First-principles data

| Formula | Symmetry | Method | Energy of mixing from NaSbTe2 and NaSbSe2 in the R-3m structure [meV/atom] |
|---|---|---|---|
| ordered NaSbTe0.5Se1.5 | Pm, monoclinic | DFT-LDA | 9.216 |